Simulation summary

According to PBE, NaLiAl2O4 (C2221) has an electron effective mass of 0.45 m0.